Simulation summary

- GaSb/In0.625Al0.1875Ga0.1875As0.4375Sb0.5625 interface, strained to GaSb (001): HSE06 with spin–orbit coupling conduction band discontinuity ΔE_c (positive if higher in the second layer) -0.356 eV, valence band discontinuity ΔE_v (positive if higher in the first layer) 0.242 eV, calculated band gap E_g of the first layer 0.589 eV, calculated band gap E_g of the second layer 0.475 eV
- GaAs0.75P0.25/AlAs0.3125P0.6875 interface, strained to AlAs0.5P0.5 (001): HSE06 with spin–orbit coupling conduction band discontinuity ΔE_c (positive if higher in the second layer) -0.447 eV, valence band discontinuity ΔE_v (positive if higher in the first layer) 0.816 eV, calculated band gap E_g of the first layer 1.67 eV, calculated band gap E_g of the second layer 2.04 eV
- In0.5Ga0.5As/In0.75Al0.125Ga0.125As0.3125P0.6875 on InP(001): HSE06 with spin–orbit coupling conduction band discontinuity ΔE_c (positive if higher in the second layer) 0.316 eV, valence band discontinuity ΔE_v (positive if higher in the first layer) 0.306 eV, calculated band gap E_g of the first layer 0.652 eV, calculated band gap E_g of the second layer 1.27 eV
- In0.6875Al0.3125As/In0.375Al0.625As0.75Sb0.25 interface, strained to In0.6875Al0.3125As (001): HSE06 with spin–orbit coupling conduction band discontinuity ΔE_c (positive if higher in the second layer) 0.464 eV, valence band discontinuity ΔE_v (positive if higher in the first layer) -0.155 eV, calculated band gap E_g of the first layer 0.980 eV, calculated band gap E_g of the second layer 1.29 eV
- In0.625Al0.3125Ga0.0625As0.75P0.25/In0.6875Al0.3125As0.625P0.375 interface, strained to InP (001): HSE06 with spin–orbit coupling conduction band discontinuity ΔE_c (positive if higher in the second layer) 0.0577 eV, valence band discontinuity ΔE_v (positive if higher in the first layer) 0.0597 eV, calculated band gap E_g of the first layer 1.24 eV, calculated band gap E_g of the second layer 1.36 eV
- Hg0.3125Zn0.6875Se0.375Te0.625/Hg0.125Zn0.375Mg0.5S0.125Te0.875 on CdS0.5Te0.5(001): HSE06 with spin–orbit coupling conduction band discontinuity ΔE_c (positive if higher in the second layer) 0.691 eV, valence band discontinuity ΔE_v (positive if higher in the first layer) 0.314 eV, calculated band gap E_g of the first layer 0.896 eV, calculated band gap E_g of the second layer 1.90 eV
- Al0.0625Ga0.9375As/In0.25Ga0.75As on GaAs(001): HSE06 with spin–orbit coupling conduction band discontinuity ΔE_c (positive if higher in the second layer) -0.280 eV, valence band discontinuity ΔE_v (positive if higher in the first layer) -0.144 eV, calculated band gap E_g of the first layer 1.37 eV, calculated band gap E_g of the second layer 0.950 eV
- GaAs0.6875Sb0.3125/Al0.25Ga0.75As0.625Sb0.375 on GaAs(001): HSE06 with spin–orbit coupling conduction band discontinuity ΔE_c (positive if higher in the second layer) 0.227 eV, valence band discontinuity ΔE_v (positive if higher in the first layer) 0.0446 eV, calculated band gap E_g of the first layer 0.909 eV, calculated band gap E_g of the second layer 1.18 eV
- Ba0.5Pb0.5HfO3/PbSnO3 interface, strained to LaInO3 (001): a dielectric-dependent hybrid with spin–orbit coupling (remark: this method failed a lab check: barrier for electrons) conduction band discontinuity ΔE_c (positive if higher in the second layer) -1.46 eV
- InAs/In0.5625Ga0.4375As0.5Sb0.5 interface, strained to InAs (001): HSE06 with spin–orbit coupling conduction band discontinuity ΔE_c (positive if higher in the second layer) 0.368 eV, valence band discontinuity ΔE_v (positive if higher in the first layer) -0.368 eV, calculated band gap E_g of the first layer 0.300 eV, calculated band gap E_g of the second layer 0.300 eV
- Si0.09375Ge0.90625/Hg0.3125Zn0.6875S0.6875Se0.3125 interface, strained to Ge (110): HSE06 with spin–orbit coupling (remark: this method failed a lab check: barrier for electrons) conduction band discontinuity ΔE_c (positive if higher in the second layer) -0.498 eV
- Al0.6875Ga0.3125P/Al0.5625Ga0.4375P interface, strained to GaP (110): HSE06 with spin–orbit coupling conduction band discontinuity ΔE_c (positive if higher in the second layer) 0.0735 eV, valence band discontinuity ΔE_v (positive if higher in the first layer) -0.0709 eV, calculated band gap E_g of the first layer 2.19 eV, calculated band gap E_g of the second layer 2.20 eV